Task: estimate the r²SCAN result for trigonal CsAgSnF6 [P312, no. 149].
Answer: first-neighbor distance r(Sn–F) 1.98 Å, first-neighbor distance r(Ag–F) 2.47 Å and first-neighbor distance r(Cs–F) 3.01 Å

Q: What does HSE give for NaZnVO4 [I-4]?
A: The theoretical direct band gap is 5.10 eV and the theoretical E_gap with SO coupling is 4.89 eV.